| compound | space group | theory | remark | result |
|---|---|---|---|---|
| Y5Mo2O12 | Pmn21 | HSE06 | - | electronic permittivity 4.45; refractive index 2.11; birefringence 0.319; reflectance below the gap 0.127; electronic polarisability 32.2 Å³ per formula unit |
| CsCu2I3 | Cmcm | HSE06 | - | electronic permittivity 4.00; refractive index 2.00; birefringence 0.066; reflectance below the gap 0.111; electronic polarisability 24.3 Å³ per formula unit |
| Ge2O3(SO4) | Pmn21 | r2SCAN and r2SCAN+rVV10 | - | electronic permittivity 2.57; ionic permittivity 2.55; refractive index 1.60; birefringence 0.075; reflectance below the gap 0.054; electronic polarisability 11.5 Å³ per formula unit |
| MgBeS2 | Cm | HSE06 | - | electronic permittivity 4.33; refractive index 2.08; birefringence 0.011; reflectance below the gap 0.123; electronic polarisability 9.14 Å³ per formula unit |
| Ni15Ti4O24 | P-3m1 | r2SCAN+U and HSE06 | - | electronic permittivity 4.88; ionic permittivity 5.28; refractive index 2.21; birefringence 0.005; reflectance below the gap 0.142; electronic polarisability 58.4 Å³ per formula unit |
| NaNdTiO4 | P4/nmm | r2SCAN | - | electronic permittivity 4.18; ionic permittivity 18.7; refractive index 2.04; birefringence 0.096; reflectance below the gap 0.118; electronic polarisability 11.1 Å³ per formula unit |
| TbNi(SO4)(OH)3 | Pnma | HSE06 | - | electronic permittivity 2.88; refractive index 1.70; birefringence 0.019; reflectance below the gap 0.067; electronic polarisability 12.0 Å³ per formula unit |
| Ag2SnGeS4 | Pmn21 | HSE06 | - | electronic permittivity 7.26; refractive index 2.70; birefringence 0.597; reflectance below the gap 0.210; electronic polarisability 30.2 Å³ per formula unit |
| Ca3Al2P4 | Pnnm | HSE06 | - | electronic permittivity 7.34; refractive index 2.71; birefringence 0.079; reflectance below the gap 0.212; electronic polarisability 32.5 Å³ per formula unit |
| TlBa2YCu2O7 | P4/mmm | r2SCAN and HSE06 | has imaginary modes | electronic permittivity 4.95; refractive index 2.23; birefringence 0.098; reflectance below the gap 0.144; electronic polarisability 25.2 Å³ per formula unit; highest polar longitudinal frequency 656 cm-1 |
| Mg2MnO4 | P4122 | HSE06 | - | electronic permittivity 4.03; refractive index 2.01; birefringence 0.019; reflectance below the gap 0.112; electronic polarisability 8.60 Å³ per formula unit |
| Y2ZnNiO6 | R-3 | r2SCAN+U | - | electronic permittivity 7.37; ionic permittivity 19.9; refractive index 2.71; birefringence 0.020; reflectance below the gap 0.213; electronic polarisability 17.4 Å³ per formula unit |